Computed values

With HSE12s, we obtain for Sc3InN4 (scandium indium nitride) (space group Cmmm) a theoretical Eg of 2.05 eV.
Calculations on Sc2PbTiO6 (space group R3) (+2.4% biaxial strain in the (0001) plane) with r2SCAN+rVV10 yield a theoretical Eg of 2.66 eV.
With HISS, we obtain for Al2Ga2P3As (space group P3m1) a theoretical Eg of 2.18 eV.
With HSE06+D3(BJ), we obtain for W2NbS4Te2 (space group Cm) (at a pressure of 1.5 GPa) a theoretical Eg of 0.00 eV.